Calculated properties

## bare Al(111), reaction Ta(NMe2)5 → Ta(NMe2)4* + NMe2* (dissociative adsorption), 1.10 nm² cell
r2SCAN+rVV10 results
ZPE contribution to the adsorption energy of the precursor state before reaction: 0.00 eV

## reaction MoH2Cp2* → MoH2(cyclo[CCHCHCHCH])(Cp)* + H* on Si-terminated tetragonal MoSi2(112) precovered with 19.4 Mo per nm², surface cell area 1.65 nm²
optB88-vdW//rev-vdW-DF2 results
remark: the same calculation in rev-vdW-DF2 missed its lab check on clean surfaces' barriers; the clean surface's value is doubtful; it binds differently on the clean surface
transition-state energy relative to that on the clean surface, both referenced to the gas phase: -3.64 eV

## atomic F adsorbed on Ru/Si-terminated CsCl-type RuSi(110) precovered with 12.3 F per nm², surface cell area 0.97 nm²
rev-vdW-DF2 results
remark: the surface itself rearranges; the layer rearranges into a lower form than its reference; the layer has a lower arrangement that the search missed; may include a further rebuilding of the surface
adsorbate net charge from Bader charge analysis: -0.82 e
ΔWF on adsorption: 0.15 eV
highest harmonic vibrational frequency of the adsorbate: 545 cm-1

## amorphous In-Ga-Zn oxide (In:Ga:Zn = 2:1:2), Ga atom (bonded to 5 O; to 4 O without the defect; 2.55 Å from the defect) at an O vacancy holding two H (charge 0; as two H on metals; the missing O was bonded to 1 In, 1 Ga and 1 Zn; nearest metals Ga at 1.7 Å, Zn at 2.1 Å, In at 2.2 Å, Zn at 3.4 Å and Ga at 3.5 Å)
HSE06 on r2SCAN geometries results
remark: such values missed their lab check; a learned potential made the glass
⁷¹Ga quadrupole coupling C_Q (eQV_zz/h): 4.7 MHz